{"compound": "4H-CSi", "system": "complex of a vanadium atom occupying a Si lattice site and a B atom occupying a Si lattice site, 4H polytype, charge -1, spin 1/2, on the hexagonal site of Si and the quasi-cubic site of Si, about C1 symmetry, nucleus: B with 4 C at 1.73 to 1.79 Å, part of the defect, 3.0 Å from the atom with the most spin", "method": "PBEsol on HSE06 geometries", "isotropic ¹¹B hyperfine coupling constant [MHz]": 26.0, "axial part b of the boron-11 hyperfine tensor (where A∥ = a + 2b) [MHz]": 1.71, "e²qQ/h for ¹¹B [MHz]": 0.26, "integrated spin magnetization in the atom's Voronoi volume [electrons]": 0.016}
{"compound": "c-BN", "system": "complex of a H interstitial defect and a C atom occupying a B lattice site (H_i–C_B), charge -1, spin 1/2, about Cs symmetry, nucleus: B with 4 N at 1.54 to 1.57 Å, 2.43 Å from the atom with the most spin, mean of 2 alike", "method": "hybrid DFT (HSE06)", "remark": "this charge is never the stable one; in a test radical the isotropic part was over 25% off the all-electron value", "isotropic ¹¹B hyperfine coupling constant [MHz]": 17.1, "axial part b of the boron-11 hyperfine tensor (where A∥ = a + 2b) [MHz]": 1.95}
{"compound": "MgO", "system": "complex of a B atom occupying a Mg lattice site and an Al atom occupying a Mg lattice site (B_Mg–Al_Mg), charge +1, spin 1/2, about Cs symmetry, nucleus: B with 3 O at 1.53 Å and 3 Mg at 2.53 Å, part of the defect and with the most spin", "method": "r2SCAN on HSE06 geometries", "remark": "in a test radical the isotropic part was over 25% off the all-electron value", "isotropic ¹¹B hyperfine coupling constant [MHz]": 695, "axial part b of the boron-11 hyperfine tensor (where A∥ = a + 2b) [MHz]": 38.3}
{"compound": "AlN", "system": "complex of a H interstitial defect and a B atom occupying an Al lattice site (H_i–B_Al), charge 0, spin 1/2, about Cs symmetry, nucleus: B with 3 N at 1.60 Å and 2 Al at 2.45 to 2.46 Å, part of the defect and with the most spin", "method": "hybrid DFT (HSE06)", "remark": "this charge is never the stable one; in a test radical the isotropic part was over 25% off the all-electron value", "isotropic ¹¹B hyperfine coupling constant [MHz]": 122, "axial part b of the boron-11 hyperfine tensor (where A∥ = a + 2b) [MHz]": 35.9}